SG4 run on SrAu₂ZnSn [I-4m2, #119], (1 0 0) surface plane, thickness t = 6.6 Å (remark: doubtful) finished: mean density of states in a window of roughly ±0.2 eV centred on EF = 0.533 states/eV per atom
r2SCAN run on CuMoO₄-III, palladium substituting for copper (Pd_Cu), sublattice concentration 1/4 (remark: not the ground state; doubtful) finished: total magnetic moment per cell = 3 μB
MS2 run on In₅P₄As [I-4, #82], (1 0 0) surface plane, thickness t = 18.7 Å finished: ionization potential (IP) = 4.70 eV
HSE06 run on HfSiO₄ [I4₁/amd, #141], palladium substituting for hafnium (Pd_Hf), sublattice concentration 1/8 finished: calculated maximum gap around the Fermi energy = 4.066 eV, calculated HOMO-LUMO energy gap ΔEHL = 2.087 eV [observed: undoped HfSiO4 (amorphous): band gap 6.0 eV]
r2SCAN run on Zr2Nb2Fe4AsP3 [Pm] finished: mean density of states in a window of roughly ±0.4 eV centred on EF = 0.609 states/eV per atom, ΔE_mix vs. Pmn21 ZrNbFe₂P₂ and Pmn21 ZrNbFe₂As₂ = 5.765 meV/atom
BEEF-vdW run on VNbO₄ [I4₁/a, #88], (0 0 1) surface plane, thickness t = 5.1 Å (remark: doubtful: it includes the strain energy of another functional's geometry) finished: surface energy per unit area = 0.34 J m-2
r2SCAN run on TaMnIr₂ [P4/mmm, #123] (remark: doubtful: it relaxed to a cell whose proportions differ from the given one's by over 8%) finished: mean density of states in a window of roughly ±0.4 eV centred on EF = 0.577 states/eV per atom, spin polarization ratio near the Fermi energy = -19.80 %, maximum atom-resolved spin moment = 3.687 μB
r2SCAN+D3(BJ) run on ZnC [P-3m1] finished: lattice parameter along the a axis = 2.473 Å, c-axis length = 9.653 Å
HSE06 run on titanite-type CaGe₂O₅ [C2/c, #15], arsenic substituting for germanium (As_Ge) (6-fold site), sublattice concentration 1/8 (remark: doubtful: it includes the strain energy of another functional's geometry) finished: substitution energy = 3.41 eV
PBEsol run on Ba₅Au₂O₈ [I4/mmm, #139], neutral oxygen self-interstitial (Oᵢ), 30-atom host supercell (remark: doubtful: the moment doesn't fit the electron count, so bands are partly filled on this k-mesh) finished: total magnetic moment per cell = 1.549 μB, maximum atom-resolved spin moment = 0.572 μB
PBEsol+D3(BJ) run on CsCaSbCl₆ [P312, #149], (11-20) surface plane, thickness t = 10.5 Å finished: CBM depth below vacuum = 3.55 eV
r2SCAN run on Sr2Sb2Te [I4/mmm] finished: ΔHf = -1.20 eV per atom
PBEsol run on Sn₃Ge₇Si₂ [C2, #5], neutral germanium-on-silicon antisite defect (Ge_Si), 36-atom supercell, referenced to the pure elements finished: defect formation energy = -0.11 eV
r2SCAN run on BeCu₂GeS₄ [C2, #5] finished: energy at which optical absorption first reaches 10 per micrometre = 1.991 eV, reflectance R at λ = 589 nm = 33.44 %, optical constant n at 589 nm = 3.529, optical extinction coefficient at a wavelength of 589 nm = 0.834, optical constant n at 193 nm = 2.324, optical extinction coefficient at a wavelength of 193 nm = 1.258
PBEsol run on In₅AlP₆ [C2, #5] (remark: doubtful: it relaxed to a cell whose proportions differ from the given one's by over 8%) finished: calculated maximum gap around the Fermi energy = 0.948 eV, calculated HOMO-LUMO energy gap ΔEHL = 0.948 eV
r2SCAN run on TiWMo₂Si₈ [P4/mmm, #123], iron substituting for molybdenum (Fe_Mo), sublattice concentration 1/8 finished: substitution energy = 1.91 eV
LDA run on MnAlSi [P4/nmm], (001) surface, 22.8 Å film (remark: doubtful: it includes the strain energy of another functional's geometry) finished: surface energy per unit area = 1.87 J m-2
PBEsol run on Pt finished: K0 = 290 GPa [observed: bulk modulus 276.4 GPa (300 K, isothermal, reduced from shock-wave data)]
HSEsol run on Rb2NbO3F, (100) film, about 10 Å thick, with Na for the outermost Rb finished: calculated energy gap = 2.35 eV
r2SCAN+D3(BJ)-ATM run on Hg2ZnTe3 [P3m1] finished: ΔHf = -0.28 eV per atom
PBEsol run on LiYMo₃O₈ [P3m1, #156], neutral oxygen vacancy (V_O) (next to 1 Li), 26-atom supercell, referenced to the pure elements finished: defect formation energy = 5.59 eV
HSE06+D3 run on HfP2O6ClF [P3m1] finished: directionally averaged hole effective mass (harmonic mean) = 2.540 m_e
PET-OMat-S (machine-learned potential) run on Fe₅Pt₄Pd [P4/mmm, #123] finished: G_VRH = 136.7 GPa, VRH Young's modulus = 322.4 GPa, elastic constant C11 = 410.2 GPa, elastic constant C12 = 24.02 GPa, elastic constant C13 = 101.4 GPa, elastic constant C33 = 246.7 GPa
HSE06 run on V₄WRu [Cmmm, #65], (1 0 0) surface plane, thickness t = 10.5 Å finished: mean density of states in a window of roughly ±0.2 eV centred on EF = 0.649 states/eV per atom
WC run on LaAgCdP₂ [P3m1, #156], neutral phosphorus vacancy (V_P) (next to 3 Ag, 1 Cd and 3 La), 45-atom supercell, referenced to the pure elements (remark: doubtful: it includes the strain energy of another functional's geometry) finished: defect formation energy = 2.69 eV
PBEsol run on Ti3Nb2Ru5 [P2/m] finished: volume = 14.7 Å^3/atom
PBEsol run on BaPtBiO₆ [P312, #149], neutral oxygen vacancy (V_O), 27-atom host supercell finished: mean density of states in a window of roughly ±0.4 eV centred on EF = 0.498 states/eV per atom
PBEsol run on MnCoGa [I4mm, #107], (1 1 0) surface plane, thickness t = 6.3 Å finished: mean nearest-neighbour distance = 2.408 Å, distance between the top and bottom atomic planes of the slab = 4.578 Å, minimum interatomic distance = 2.319 Å
GAM run on AuAg₆In₂ [C2/m, #12] finished: ΔHf = -0.08 eV per atom
r2SCAN run on NiB [I4₁/amd, #141], (1 1 0) surface plane, thickness t = 4.1 Å finished: electron work function = 5.34 eV
r2SCAN-L run on Sc₄NiCu₂Ga [R-3m, #166], (11-20) surface plane, thickness t = 11.4 Å finished: electron work function = 3.60 eV
LDA run on Mg2Sc6N [Fm-3m], neutral Sc interstitial, 36-atom cell, from the pure elements (remark: doubtful: it includes the strain energy of another functional's geometry) finished: defect formation energy = 2.65 eV